| crystal | theory | result |
|---|---|---|
| Σ17(410) copper boundary in its second atomic arrangement | r2SCAN | GB energy 1.22 J/m^2; excess volume per unit grain boundary area 0.297 Å |
| (11-22)-plane grain boundary in elemental Ru | r²SCAN (VASP, on a learned potential's structure, coarse mesh) | GB energy 0.782 J/m^2 |